Computed values

## K₂SO₃ (space group P-3m1), Cl dopant on an O site (Cl_{O}), 1 out of 18
DFT (PBEsol) results
substitution energy: 2.01 eV

## chalcopyrite InAgS₂ (space group I-42d), Ta dopant on an In site (Ta_{In}), 1 out of 8
DFT (r2SCAN) results
substitution energy: 0.94 eV

## Y2Rh5As2 (space group P4/mmm), Ni substituting for Rh (14-fold site), 1 in 20
DFT (r2SCAN) results
substitution energy: 0.50 eV

## LaIrAl2 (space group R3m), Ni substituting for Al (site 2 of 2), 1 in 16
DFT (r2SCAN) results
substitution energy: 0.59 eV

## sodalite-type Al₆Ca₄O₁₃, Y dopant on a Ca site (Y_{Ca}), 1 out of 8
r2SCAN+D3(BJ)-ATM results
substitution energy: 0.90 eV

## TaNb4Si3 (space group C2/c), Ge substituting for Si (next to 8 Nb and 2 Si), 1 in 12
DFT (r2SCAN) results
substitution energy: 0.63 eV

## Sn₄Cu₃MgCa₂ (space group C222), Li dopant on a Ca site (Li_{Ca}), 1 out of 6
PET-OMAD-S (machine-learned potential) results
substitution energy: 1.60 eV

## VCu₃Ba₂S₆ (space group C2/c), Sb dopant on a S site (Sb_{S}) (4-fold site), 1 out of 12
hybrid DFT (HSE06) results
remark: doubtful: it includes the strain energy of another functional's geometry
substitution energy: 2.51 eV

## NbN (space group P-62m), Ta substituting for Nb (3-fold site), 1 in 18
r2SCAN+SOC results
remark: doubtful: it includes the strain energy of another functional's geometry
substitution energy: 0.01 eV

## chalcopyrite AgGaS2 (space group I-42d), Cr substituting for Ag, 1 in 8
N12 results
remark: doubtful: it includes the strain energy of another functional's geometry
substitution energy: 1.30 eV

## Sn₂Zn₂NaK₃ (space group Pm), Ca dopant on a K site (Ca_{K}) (site 3 of 3), 1 out of 12
DFT (PBEsol) results
remark: doubtful
substitution energy: -0.29 eV

## AcSrO₂I (space group I4mm), S dopant on an I site (S_{I}), 1 out of 5
DFT (PBEsol) results
substitution energy: 2.62 eV

## GaIn₂Ag₃Se₆ (space group C2), Zn dopant on an In site (Zn_{In}) (site 1 of 3), 1 out of 4
DFT (r2SCAN) results
substitution energy: 0.64 eV

## AlGa₂In₄P₇ (space group R3m), Hg dopant on an In site (Hg_{In}) (site 3 of 4), 1 out of 12
r2SCAN+rVV10 results
substitution energy: 1.74 eV

## stannite ZnCu₂GeS₄ (space group I-42m), Bi dopant on a Zn site (Bi_{Zn}), 1 out of 4
DFT (PBEsol) results
substitution energy: 2.70 eV

## Ag8Sn (space group I4/mmm), Pb substituting for Ag (next to 10 Ag and 2 Sn), 1 in 24
hybrid DFT (HSE06) results
substitution energy: 0.51 eV